Crystal  Symmetry  Case  Functional  Result
MgZrRu<sub>4</sub>  F-43m  (001) plane strained biaxially by +2%  PET-OMAD-S (machine-learned potential)  strain energy per atom 3.128 meV/atom; average in-plane stress (σ<sub>xx</sub> + σ<sub>yy</sub>)/2 (tensile > 0) 3.111 GPa
ordered Sn<sub>0.25</sub>Ge<sub>0.75</sub>Se<sub>0.25</sub>Te<sub>0.75</sub>  Pm  (001) biaxial strain, ε<sub>∥</sub> = -1.5%, ε<sub>⊥</sub> = 0  rVV10  strain energy per atom 3.175 meV/atom; average in-plane stress (σ<sub>xx</sub> + σ<sub>yy</sub>)/2 (tensile > 0) -1.171 GPa
WMo<sub>2</sub>S<sub>5</sub>Te  P3m1  (0001) biaxial strain, ε<sub>∥</sub> = +1%, ε<sub>⊥</sub> = 0  HSE06+D3(BJ)  strain energy per atom 3.168 meV/atom; average in-plane stress (σ<sub>xx</sub> + σ<sub>yy</sub>)/2 (tensile > 0) 3.028 GPa
AlBN<sub>2</sub>  P-4m2  uniaxial strain ε = -4.5% along [100]  DFT (PBEsol)  strain energy per atom 29.75 meV/atom; uniaxial stress (tension positive) -27.40 GPa
ZrSHCl  R3m  uniaxial strain ε = -1.2% along [1-100]  PET-OMat-S+D3(BJ) (machine-learned potential)  strain energy per atom 1.266 meV/atom; uniaxial stress (tension positive) -2.022 GPa
Cu3AsS4  P-43m  +2% uniaxial strain along [110], other dimensions held  HISS  strain energy per atom 2.882 meV/atom; uniaxial stress (tension positive) 2.486 GPa
B20 RuGe  P2<sub>1</sub>3  (111) plane strained biaxially by +1.5%  PET-OMat-S (machine-learned potential)  strain energy per atom 6.374 meV/atom; average in-plane stress (σ<sub>xx</sub> + σ<sub>yy</sub>)/2 (tensile > 0) 4.606 GPa
brookite TiO2  Pbca  +1.6% uniaxial strain along [001], other dimensions held  GFN1-xTB (tight binding)  strain energy per atom 1.774 meV/atom; uniaxial stress (tension positive) 3.587 GPa
ordered GeSe<sub>0.5</sub>Te<sub>0.5</sub>  R3m  +3% strain along the [1-100] axis, no transverse cell relaxation  DFT-LDA  strain energy per atom 5.399 meV/atom; uniaxial stress (tension positive) 2.331 GPa
Si  Ia-3  (001) plane strained biaxially by -1.6%  Stillinger-Weber (force field)  strain energy per atom 2.571 meV/atom; average in-plane stress (σ<sub>xx</sub> + σ<sub>yy</sub>)/2 (tensile > 0) -1.421 GPa
hcp Ru  -  uniaxial strain ε = -1% along [1-100]  GFN1-xTB (tight binding)  strain energy per atom 1.526 meV/atom; uniaxial stress (tension positive) -3.879 GPa
wurtzite GaN  P6<sub>3</sub>mc  under +3% shear between [0001] and [1-100]  PBEsol+D3  strain energy per atom 2.878 meV/atom; stress in shear 2.751 GPa
ordered In<sub>0.2</sub>Ga<sub>0.6</sub>Al<sub>0.2</sub>Sb  R3m  (0001) plane strained biaxially by -2%  r2SCAN meta-GGA  strain energy per atom 9.026 meV/atom; average in-plane stress (σ<sub>xx</sub> + σ<sub>yy</sub>)/2 (tensile > 0) -2.476 GPa
Na2CaSnSTe3  Cm  +1% biaxial strain in the (100) plane  r2SCAN meta-GGA  strain energy per atom 0.710 meV/atom; average in-plane stress (σ<sub>xx</sub> + σ<sub>yy</sub>)/2 (tensile > 0) 0.305 GPa
MgCd<sub>2</sub>Se<sub>3</sub>  Cmc2<sub>1</sub>  (001) plane strained biaxially by +1%  r2SCAN meta-GGA  strain energy per atom 1.435 meV/atom; average in-plane stress (σ<sub>xx</sub> + σ<sub>yy</sub>)/2 (tensile > 0) 0.813 GPa
ordered AgAlS<sub>0.5</sub>Se<sub>1.5</sub>  C2  uniaxial strain ε = +1.2% along [100]  DFT (PBEsol)  strain energy per atom 0.461 meV/atom; uniaxial stress (tension positive) 0.541 GPa